PBEsol on HSE06 geometries gives a complex of a H interstitial defect and a H interstitial defect in monoclinic zirconia (P21/c) (charge +1, spin 1/2, about C1 symmetry, nucleus: Zr with 7 O at 2.07 to 2.27 Å, 3.25 Å from the atom with the most spin) (remark: not checked against measurements; this charge is never the stable one) a ⁹¹Zr quadrupole coupling constant CQ of -16.6 MHz.